Computed values

Q: What does HSE06 give for interstitial C in an amorphous HfO<sub>2</sub>/amorphous SiO<sub>2</sub> stack between TiN(001) electrodes with 1.7 extra O per nm² (in the electrode's outer plane at interface 1 (with the amorphous HfO2), 8.6×10¹³ per cm²) (remark: one site in one model; includes a wider rearrangement of the stack; only its sign was checked against measurements)?
A: The electron barrier shift (positive for an increase in effective work function) is -0.02 eV.